Compound, System, Method, Ground-state multiplicity
gaseous Rh(NH2)2Cl, -, ωB97M-V//ωB97X-D3(BJ), 1
gaseous Ru(cyclo[C(CHCH3)CHCHCHCH])(cyclo[CHCHCHCHN]), -, ωB97M-V//ωB97X-D3(BJ), 2
gaseous W(PF3)4⁺, cation of: tetrakis(trifluorophosphine)tungsten, ωB97M-V//ωB97X-D3(BJ), 2